hexagonal BN, pair made of Si replacing B and Mg replacing B (SiB–MgB), 0 charge state, lattice parameters fixed at experimental values | r2SCAN (remark: such values missed their lab check, which had only other elements) | B 1s EB(defective) − EB(pristine) in the initial-state picture for an atom 3.7 Å from the defect centre: 0.16 eV | B 1s EB(defective) − EB(pristine) in the initial-state picture for an atom 3.9 Å from the defect centre: -1.00 eV | B 1s EB(defective) − EB(pristine) in the initial-state picture for an atom 4.1 Å from the defect centre: 0.99 eV